First-principles data

cubic Cu (copper) (space group Fm-3m), kink in the [011]-oriented step on the (100) surface, unreconstructed, from the vicinal (11 -2 1) surface with kinks 7.6 Å apart and terraces 9.3 Å wide; r2SCAN+rVV10 on rescaled PBEsol geometries (remark: this method missed its lab check; not converged with the slab's thickness or the k-mesh); estimated mean kink–kink distance for noninteracting thermal kinks at T = 25 °C: 28 nm